Calculated properties

According to r2SCAN, an O atom (bonded to 2 In and 1 Ga; 3.31 Å from the defect) at an O vacancy (charge 0; the missing O was bonded to 1 In and 2 Ga; nearest metals Ga at 1.9 Å, In at 2.2 Å, Ga at 3.0 Å, In at 3.0 Å and Zn at 3.5 Å) in amorphous InGaZnO4 (remark: such values missed their lab check; a learned potential made the glass; includes a lasting rearrangement of the glass) has a C_Q (e²qQ/h) of ¹⁷O of 5.04 MHz and a quadrupolar asymmetry parameter ηQ of 0.37.